{"formula": "zircon-type hafnium orthosilicate", "case": "La–Si defect pair (La(Hf)–Si(Hf)), ground-state configuration in each charge state", "xc": "DD-r²SCAN", "remark": "not checked against measurements", "minimum eigenvalue of the elastic dipole tensor P(q = -1), electron chemical potential at the VBM (positive for a defect that expands the host) [eV]": -0.3, "intermediate principal double-force moment of the defect (elastic dipole, positive = expansive), charge -1, Fermi level at the top of the valence band [eV]": 14.0, "largest principal value of the elastic dipole tensor in charge state -1 with the Fermi level at the VBM (positive for lattice expansion) [eV]": 25.5}
{"formula": "monoclinic hafnia", "case": "Lu–Sn defect pair (Lu(Hf)–Sn(Hf)), ground-state configuration in each charge state", "xc": "r2SCAN meta-GGA", "remark": "not checked against measurements", "minimum eigenvalue of the elastic dipole tensor P(q = -1), electron chemical potential at the VBM (positive for a defect that expands the host) [eV]": 3.6, "intermediate principal double-force moment of the defect (elastic dipole, positive = expansive), charge -1, Fermi level at the top of the valence band [eV]": 6.2, "largest principal value of the elastic dipole tensor in charge state -1 with the Fermi level at the VBM (positive for lattice expansion) [eV]": 13.0}
{"formula": "Ge (germanium)", "case": "Sb–H defect pair (Sb(Ge)–Hᵢ), ground-state configuration in each charge state", "xc": "HSE06 hybrid DFT", "lowest eigenvalue of the elastic dipole tensor in charge state 0 (positive for lattice expansion) [eV]": 5.7, "P2 (q = 0), elastic dipole tensor eigenvalue with P1 ≤ P2 ≤ P3 (positive for expansion) [eV]": 5.7, "highest principal component of the elastic dipole tensor, P_max (charge state 0, positive for expansion of the host) [eV]": 8.7}
{"formula": "GaN (gallium(III) nitride)", "case": "Mn–Zn defect pair (Mn(Ga)–Zn(Ga)), ground-state configuration in each charge state", "xc": "r2SCAN meta-GGA", "remark": "not checked against measurements", "lowest eigenvalue of the elastic dipole tensor in charge state 0 (positive for lattice expansion) [eV]": -1.5, "P2 (q = 0), elastic dipole tensor eigenvalue with P1 ≤ P2 ≤ P3 (positive for expansion) [eV]": -0.6, "highest principal component of the elastic dipole tensor, P_max (charge state 0, positive for expansion of the host) [eV]": 5.0}
{"formula": "3C-silicon carbide", "sg": "F4̄3m", "case": "Al–P defect pair (Al(Si)–P(Si)), ground-state configuration in each charge state", "xc": "r2SCAN meta-GGA", "remark": "not checked against measurements", "lowest eigenvalue of the elastic dipole tensor in charge state 0 (positive for lattice expansion) [eV]": 0.9, "P2 (q = 0), elastic dipole tensor eigenvalue with P1 ≤ P2 ≤ P3 (positive for expansion) [eV]": 1.3, "highest principal component of the elastic dipole tensor, P_max (charge state 0, positive for expansion of the host) [eV]": 1.9}
{"formula": "monoclinic ZrO2", "sg": "P21/c", "case": "interstitial vanadium (V, which isn't a vacancy), in the lowest form on its migration path", "xc": "HSE06 hybrid DFT", "remark": "a rival form or path lies close; the supercell may bias an open shell's anisotropy; not checked against measurements", "minimum eigenvalue of the elastic dipole tensor P(q = +2), electron chemical potential at the VBM (positive for a defect that expands the host) [eV]": -4.2, "intermediate principal double-force moment of the defect (elastic dipole, positive = expansive), charge +2, Fermi level at the top of the valence band [eV]": 12.1, "largest principal value of the elastic dipole tensor in charge state +2 with the Fermi level at the VBM (positive for lattice expansion) [eV]": 18.9}
{"formula": "beta-gallium(III) oxide", "sg": "C2/m", "case": "Be–Li defect pair (Be(Ga)–Liᵢ), ground-state configuration in each charge state", "xc": "HSEsol", "remark": "the supercell may bias an open shell's anisotropy; not checked against measurements", "minimum eigenvalue of the elastic dipole tensor P(q = +1), electron chemical potential at the VBM (positive for a defect that expands the host) [eV]": -6.9, "intermediate principal double-force moment of the defect (elastic dipole, positive = expansive), charge +1, Fermi level at the top of the valence band [eV]": 2.8, "largest principal value of the elastic dipole tensor in charge state +1 with the Fermi level at the VBM (positive for lattice expansion) [eV]": 8.1}
{"formula": "HfZrO₄ (HZO)", "sg": "Pc", "case": "La–Ti defect pair (La(Hf)–Ti(Hf)), atomically ordered alloy, global-minimum geometry for each charge state q", "xc": "r2SCAN meta-GGA", "remark": "the pair may not be bound; the supercell may bias an open shell's anisotropy; not checked against measurements", "minimum eigenvalue of the elastic dipole tensor P(q = -3), electron chemical potential at the VBM (positive for a defect that expands the host) [eV]": 14.3, "intermediate principal double-force moment of the defect (elastic dipole, positive = expansive), charge -3, Fermi level at the top of the valence band [eV]": 23.8, "largest principal value of the elastic dipole tensor in charge state -3 with the Fermi level at the VBM (positive for lattice expansion) [eV]": 35.7}
{"formula": "cubic Y2O3", "sg": "Ia-3", "case": "Si on Y's site next to a vacancy of Y, in its lowest form at each charge", "xc": "HSE06 hybrid DFT", "remark": "not checked against measurements", "minimum eigenvalue of the elastic dipole tensor P(q = -2), electron chemical potential at the VBM (positive for a defect that expands the host) [eV]": -7.8, "intermediate principal double-force moment of the defect (elastic dipole, positive = expansive), charge -2, Fermi level at the top of the valence band [eV]": -0.5, "largest principal value of the elastic dipole tensor in charge state -2 with the Fermi level at the VBM (positive for lattice expansion) [eV]": 1.3}
{"formula": "cubic scandia", "sg": "Ia3̄", "case": "S in an interstitial position (Sᵢ), in the lowest-lying minimum on its diffusion path", "xc": "r2SCAN meta-GGA", "remark": "a rival form or path lies close; not checked against measurements", "minimum eigenvalue of the elastic dipole tensor P(q = +2), electron chemical potential at the VBM (positive for a defect that expands the host) [eV]": 14.7, "intermediate principal double-force moment of the defect (elastic dipole, positive = expansive), charge +2, Fermi level at the top of the valence band [eV]": 17.3, "largest principal value of the elastic dipole tensor in charge state +2 with the Fermi level at the VBM (positive for lattice expansion) [eV]": 21.8}
{"formula": "Au (gold)", "case": "Ta–vacancy pair (Ta(Au)–V(Au)), in the lowest-lying minimum on its diffusion path", "xc": "r2SCAN meta-GGA", "remark": "the same calculation in PBEsol missed its lab check", "minimum principal component of the elastic dipole tensor (positive = expansive) [eV]": -7.6, "intermediate principal elastic dipole component (sign convention: positive = expansive) [eV]": -6.9, "P1 (elastic dipole principal values ordered P1 ≥ P2 ≥ P3, positive for dilatation of the crystal) [eV]": -6.9}
{"formula": "rutile germania", "sg": "P4₂/mnm", "case": "Nb atom occupying a Ge lattice site (Nb(Ge)), ground-state configuration in each charge state", "xc": "DD-r²SCAN", "remark": "the supercell may bias an open shell's anisotropy; not checked against measurements", "lowest eigenvalue of the elastic dipole tensor in charge state 0 (positive for lattice expansion) [eV]": 8.4, "P2 (q = 0), elastic dipole tensor eigenvalue with P1 ≤ P2 ≤ P3 (positive for expansion) [eV]": 16.0, "highest principal component of the elastic dipole tensor, P_max (charge state 0, positive for expansion of the host) [eV]": 22.6}
{"formula": "C (carbon)", "sg": "Fd3̄m", "case": "Mg–C defect pair (Mg(C)–Cᵢ), ground-state configuration in each charge state", "xc": "r2SCAN meta-GGA", "minimum eigenvalue of the elastic dipole tensor P(q = -1), electron chemical potential at the VBM (positive for a defect that expands the host) [eV]": 31.9, "intermediate principal double-force moment of the defect (elastic dipole, positive = expansive), charge -1, Fermi level at the top of the valence band [eV]": 45.0, "largest principal value of the elastic dipole tensor in charge state -1 with the Fermi level at the VBM (positive for lattice expansion) [eV]": 89.7}
{"formula": "GaAs (gallium(III) arsenide)", "case": "Mg–H defect pair (Mg(Ga)–Hᵢ), ground-state configuration in each charge state", "xc": "HSE06 hybrid DFT", "remark": "the pair may not be bound", "minimum eigenvalue of the elastic dipole tensor P(q = -2), electron chemical potential at the VBM (positive for a defect that expands the host) [eV]": 2.1, "intermediate principal double-force moment of the defect (elastic dipole, positive = expansive), charge -2, Fermi level at the top of the valence band [eV]": 5.9, "largest principal value of the elastic dipole tensor in charge state -2 with the Fermi level at the VBM (positive for lattice expansion) [eV]": 6.1}
{"formula": "ZnSe (zinc(II) selenide)", "case": "Se interstitial (Seᵢ), ground-state configuration in each charge state", "xc": "DD-r²SCAN", "remark": "not checked against measurements", "minimum eigenvalue of the elastic dipole tensor P(q = +1), electron chemical potential at the VBM (positive for a defect that expands the host) [eV]": 10.7, "intermediate principal double-force moment of the defect (elastic dipole, positive = expansive), charge +1, Fermi level at the top of the valence band [eV]": 14.4, "largest principal value of the elastic dipole tensor in charge state +1 with the Fermi level at the VBM (positive for lattice expansion) [eV]": 16.0}
{"formula": "α-quartz silicon dioxide", "case": "Ge–H defect pair (Ge(Si)–Hᵢ), ground-state configuration in each charge state", "xc": "r2SCAN meta-GGA", "remark": "not checked against measurements", "minimum eigenvalue of the elastic dipole tensor P(q = -1), electron chemical potential at the VBM (positive for a defect that expands the host) [eV]": 4.8, "intermediate principal double-force moment of the defect (elastic dipole, positive = expansive), charge -1, Fermi level at the top of the valence band [eV]": 7.4, "largest principal value of the elastic dipole tensor in charge state -1 with the Fermi level at the VBM (positive for lattice expansion) [eV]": 13.0}